| Formula | Space group | Case | Functional | Largest spin moment on one atom [μB] |
|---|---|---|---|---|
| monoclinic FeNa4O3 | Cc | neutral v_Na (site 1 of 4), 32-atom supercell | HSE06 | 3.404 |